First-principles data

formula; symmetry; functional; remark; result
Sn₃GeSe₄; Pm; r2SCAN and r2SCAN+rVV10; signs depend on the cell's orientation; "electro-optic tensor element r33 -3.48 pm/V; electro-optic tensor element r11 1.72 pm/V; electro-optic tensor element r62 -1.25 pm/V; electro-optic tensor element r31 -0.85 pm/V; electro-optic tensor element r51 -0.77 pm/V; electro-optic tensor element r23 -0.64 pm/V"
CaMg₃Si₄O₁₂; C2; r²SCAN; signs depend on the cell's orientation; "electro-optic tensor element r41 -0.20 pm/V; electro-optic tensor element r52 -0.08 pm/V"
InAs₃O₉; Cc; r²SCAN; signs depend on the cell's orientation; "electro-optic tensor element r23 -1.46 pm/V; electro-optic tensor element r42 -1.18 pm/V; electro-optic tensor element r33 1.00 pm/V; electro-optic tensor element r11 -0.81 pm/V; electro-optic tensor element r13 0.55 pm/V; electro-optic tensor element r51 0.47 pm/V"
Sr7CaPd2O12; R32; r²SCAN; signs depend on the cell's orientation; "electro-optic tensor element r11 -0.51 pm/V; electro-optic tensor element r41 0.22 pm/V"
Ge-fresnoite (Ba₂TiGe₂O₈); P4bm; r²SCAN; signs depend on the cell's orientation; "electro-optic tensor element r51 5.96 pm/V; electro-optic tensor element r13 2.81 pm/V; electro-optic tensor element r33 -0.79 pm/V"
Cu2ZnSiTe2Se2; C2; r²SCAN; signs depend on the cell's orientation; "electro-optic tensor element r61 -1.35 pm/V; electro-optic tensor element r12 -1.30 pm/V"
CaSc₂ZrO₆; R3; r²SCAN; signs depend on the cell's orientation; "electro-optic tensor element r33 2.27 pm/V; electro-optic tensor element r11 -2.27 pm/V; electro-optic tensor element r51 -1.36 pm/V; electro-optic tensor element r22 -0.81 pm/V; electro-optic tensor element r13 -0.36 pm/V; electro-optic tensor element r41 -0.29 pm/V"
HgZn₃S₄; P4̄3m; r²SCAN; signs depend on the cell's orientation; electro-optic tensor element r41 -4.27 pm/V
ScAl7N8; Cm; r²SCAN; signs depend on the cell's orientation; "electro-optic tensor element r51 0.07 pm/V; electro-optic tensor element r13 0.05 pm/V; electro-optic tensor element r53 0.03 pm/V; electro-optic tensor element r62 0.02 pm/V"
TaTeO₅; P1; r²SCAN; signs depend on the cell's orientation; "electro-optic tensor element r62 -9.67 pm/V; electro-optic tensor element r53 -5.90 pm/V; electro-optic tensor element r21 -5.56 pm/V; electro-optic tensor element r32 -5.49 pm/V; electro-optic tensor element r11 -4.45 pm/V; electro-optic tensor element r31 -3.49 pm/V"
LaAgTa₂O₇; I4̄m2; r²SCAN; signs depend on the cell's orientation; "electro-optic tensor element r51 -1.24 pm/V; electro-optic tensor element r13 -0.84 pm/V"
BiCu₂AlSe₄; I4̄2m; r2SCAN and r2SCAN+rVV10; signs depend on the cell's orientation; "electro-optic tensor element r41 2.98 pm/V; electro-optic tensor element r63 1.29 pm/V"